Calculated properties

Compound & Symmetry & Method & Remark & Result \\
\hline
Li₃Al₂H₈(BH₄) & Cmc2₁ & r²SCAN & - & D_calc 0.71 g/cm³; crystal binding energy relative to isolated atoms 2.80 eV per atom \\
LaAlF₆ & Fm3̄m & r²SCAN0 & - & net magnetic moment μ 0.00 μB/atom \\
ScFe₄Ga₈ & I4/mmm & r²SCAN & - & volume 14.4 A^3/atom \\
TaRhB & Cmcm & r²SCAN & the magnetic order is undecided & net magnetic moment μ 0.03 μB/atom \\